DFT results

Task: estimate the HSE06 at r2SCAN's lattice result for a v_{O}-H_{i} pair in hafnon (HfSiO4) (charge +1, Cs symmetry, local vibrational mode: the highest of 2, mainly a stretch of Si-H) (remark: the H fills the vacancy; rough, as the stretch pulls hard on its neighbours).
Answer: harmonic wavenumber 2050 cm-1